DFT results

Crystal  System  Method  Remark  E$_{vac}$ − E$_{F}$ [eV]
intermetallic Co$_{2}$Pt$_{2}$NiAl  (110)-cut slab, thickness ≈ 8 Å, B substituted for the outermost Al  r2SCAN meta-GGA  doubtful: this method may have relaxed the cell to another structure than the given one  4.9